formula & space group & functional & a-axis length [Å] & lattice constant c [Å] \\
\hline
Pd6ZnPb & P4/mmm & r2SCAN & 5.675 & 3.928 \\